fluorinated monoclinic HfO2(-111), with 18.3 F per nm², reaction Hf(CH3COO)2* + 2 F* → Hf vacancy + HfF2(CH3COO)2(g) at a top Hf atom (originally bonded to 6 F; already out on the surface, 6.3 Å from its lattice site), in a rebuilt form of the surface, 1.31 nm² cell | ωB97M-V//r²SCAN+rVV10 (remark: not checked against measurements; the surface has many rebuilt forms, and lower ones may exist; the surface is metastable, as it has a lower form) | desorption energy of the volatile etch product: 3.88 eV
β-ZrF4(100) with one added ZrF4 unit, reaction Zr(CH3COO)2* + 2 F* → ZrF2(CH3COO)2(g) at the added Zr atom (originally bonded to 6 F), 1.54 nm² cell | RPBE//r²SCAN+rVV10 (remark: not checked against measurements) | desorption energy of the volatile etch product: 0.04 eV